{"formula": "TiReS4", "sg": "No. 187", "case": "at 2 GPa", "xc": "rev-vdW-DF2", "length of lattice vector a [Å]": 3.254, "lattice parameter c [Å]": 11.47, "density [g/cm³]": 5.719, "⟨dNN⟩ [Å]": 2.406}